First-principles data

When C16H20N2O2 [No. 4] is calculated with r2SCAN+rVV10, the electrons per atom (filled shells, N 2p) is 3.2 and the band centre from the valence band top (filled shells, N 2p) is -6.16 eV.

We ran r2SCAN meta-GGA on Zr15N16 [P-1] and found that its electrons per atom (filled shells, Zr 4d) is 2.4, its band centre from the Fermi level (filled shells, Zr 4d) is -4.30 eV, its electrons per atom (filled shells, N 2p) is 4.1 and its band centre from the Fermi level (filled shells, N 2p) is -4.98 eV.

We ran r2SCAN+rVV10 on C5H3N3O2 [No. 14] and found that its electrons per atom (filled shells, C 2p) is 2.2, its band centre from the valence band top (filled shells, C 2p) is -5.59 eV, its electrons per atom (filled shells, H 1s) is 0.5, its band centre from the valence band top (filled shells, H 1s) is -7.21 eV, its electrons per atom (filled shells, O 2p) is 4.6 and its band centre from the valence band top (filled shells, O 2p) is -3.09 eV.

We ran r2SCAN+rVV10 on Ruddlesden–Popper SnCs2I2Cl2 and found that its electrons per atom (filled shells, Cs 5p) is 6.0, its band centre from the valence band top (filled shells, Cs 5p) is -8.48 eV, its electrons per atom (filled shells, Sn 5s) is 1.9, its band centre from the valence band top (filled shells, Sn 5s) is -5.67 eV, its electrons per atom (filled shells, Sn 5p) is 1.5 and its electrons per atom (filled shells, I 5p) is 5.6.

When Zn2AuIr [No. 123] is calculated with r2SCAN meta-GGA, the electrons per atom (filled shells, Ir 5d) is 8.5, the band centre from the Fermi level (filled shells, Ir 5d) is -2.73 eV, the electrons per atom (filled shells, Au 5d) is 9.8, the band centre from the Fermi level (filled shells, Au 5d) is -5.31 eV, the electrons per atom (filled shells, Zn 3d) is 10 and the band centre from the Fermi level (filled shells, Zn 3d) is -7.56 eV.

We ran r2SCAN meta-GGA on Ga2InZr5 [No. 140] and found that its electrons per atom (filled shells, Zr 4d) is 3.0, its band centre from the Fermi level (filled shells, Zr 4d) is -1.37 eV, its electrons per atom (filled shells, In 5s) is 1.1, its band centre from the Fermi level (filled shells, In 5s) is -6.00 eV, its electrons per atom (filled shells, In 5p) is 2.6 and its band centre from the Fermi level (filled shells, In 5p) is -1.83 eV.

When AgLa2Sb [No. 123] is calculated with r2SCAN+rVV10, the electrons per atom (filled shells, Sb 5s) is 1.5, the band centre from the Fermi level (filled shells, Sb 5s) is -9.39 eV, the electrons per atom (filled shells, Sb 5p) is 3.6 and the band centre from the Fermi level (filled shells, Sb 5p) is -2.59 eV.

When MnNiSi [P21/m] is calculated with r2SCAN meta-GGA, the electrons per atom (filled shells, Mn 3d) is 5.8, the band centre from the Fermi level (filled shells, Mn 3d) is -2.90 eV, the electrons per atom (filled shells, Ni 3d) is 8.9, the band centre from the Fermi level (filled shells, Ni 3d) is -2.74 eV, the electrons per atom (filled shells, Si 3p) is 3.3 and the band centre from the Fermi level (filled shells, Si 3p) is -4.40 eV.

We ran r2SCAN meta-GGA on Ru2K4H7P4O18 [No. 14] and found that its electrons per atom (filled shells, P 3p) is 1.1, its band centre from the valence band top (filled shells, P 3p) is -7.19 eV, its electrons per atom (filled shells, O 2p) is 5.0 and its band centre from the valence band top (filled shells, O 2p) is -5.08 eV.

We ran r2SCAN meta-GGA on Al3Pd2Ac [No. 191] and found that its electrons per atom (filled shells, Ac 6d) is 2.3, its band centre from the Fermi level (filled shells, Ac 6d) is -2.44 eV, its electrons per atom (filled shells, Ac 5f) is 0.4, its band centre from the Fermi level (filled shells, Ac 5f) is -3.01 eV, its electrons per atom (filled shells, Pd 4d) is 9.3 and its band centre from the Fermi level (filled shells, Pd 4d) is -3.42 eV.

We ran r2SCAN+rVV10 on C7H14Br2O3 [No. 31] and found that its electrons per atom (filled shells, Br 4p) is 5.1 and its band centre from the valence band top (filled shells, Br 4p) is -1.76 eV.

We ran r2SCAN+rVV10 on C14H7Cl2FN2O3 [No. 2] and found that its electrons per atom (filled shells, C 2p) is 2.5, its band centre from the valence band top (filled shells, C 2p) is -5.58 eV, its electrons per atom (filled shells, H 1s) is 0.7, its band centre from the valence band top (filled shells, H 1s) is -6.07 eV, its electrons per atom (filled shells, O 2p) is 4.5 and its band centre from the valence band top (filled shells, O 2p) is -4.01 eV.

We ran r2SCAN+rVV10 on C10H14B2Cl4N2O4Pd [No. 2] and found that its electrons per atom (filled shells, N 2p) is 3.5, its band centre from the valence band top (filled shells, N 2p) is -7.58 eV, its electrons per atom (filled shells, H 1s) is 0.6, its band centre from the valence band top (filled shells, H 1s) is -6.99 eV, its electrons per atom (filled shells, Pd 4d) is 8.8 and its band centre from the valence band top (filled shells, Pd 4d) is -1.35 eV.

When C9H10AgNO3 [P21] is calculated with r2SCAN+rVV10, the electrons per atom (filled shells, Ag 4d) is 9.8, the band centre from the valence band top (filled shells, Ag 4d) is -2.45 eV, the electrons per atom (filled shells, C 2p) is 2.7, the band centre from the valence band top (filled shells, C 2p) is -5.44 eV, the electrons per atom (filled shells, O 2p) is 4.7 and the band centre from the valence band top (filled shells, O 2p) is -4.43 eV.

When Al4Pd4Ca3 [No. 217] is calculated with r2SCAN meta-GGA, the electrons per atom (filled shells, Pd 4d) is 9.5, the band centre from the Fermi level (filled shells, Pd 4d) is -3.42 eV, the electrons per atom (filled shells, Al 3p) is 2.4 and the band centre from the Fermi level (filled shells, Al 3p) is -2.85 eV.

We ran r2SCAN meta-GGA on Ga4Zn2Ag3 [No. 156] and found that its electrons per atom (filled shells, Ga 4p) is 2.2 and its band centre from the Fermi level (filled shells, Ga 4p) is -4.22 eV.